compound, space group, method, remark, E_form [eV atom⁻¹]
tetragonal Cr5Ge3, I4/mcm, DFT (r2SCAN), -, 0.21
SrAuO2, P4/mmm, LAK, -, -1.67
trigonal PtPdTe3Se, P3m1, vdW-DF3-opt2, -, -0.32
trigonal MoNi3Si5, P3m1, OFR2, doubtful: it includes the strain energy of another functional's geometry, -0.29
hexagonal Nb5Ga3C, P63/mcm, DFT-PBEsol, -, -0.51
tetragonal Zr2Sn, P4/nmm, PET-MAD-S 1.6 (machine-learned potential), -, -0.55
monoclinic Tl4AsP3S8Se8, C2, hybrid DFT (HSE06), doubtful: it includes the strain energy of another functional's geometry, -0.17
Ti2RuRhCo2Al2, P-4m2, TM, doubtful: it includes the strain energy of another functional's geometry, -0.76
Sc2TiInO6, R3, DFT-PBEsol, -, -2.93
tetragonal ordered GaTe0.5S0.5, P4/mmm, DFT-PBEsol, -, -0.26
triclinic C12H12Br2Cl2AgN2, P-1, rVV10, -, -0.17
trigonal VMo3S7Se, P3m1, HSE06+D3(BJ), -, -1.05